Calculations on the Cr_Zn defect in ZnO (defect charge +2, spin magnetic moment 2 μ_B) with PBEsol yield a distance from Cr to O (the 4 nearest O) of 1.80 Å and a stretching force constant between Cr and O (the 4 nearest O) of 13.9 eV/Å².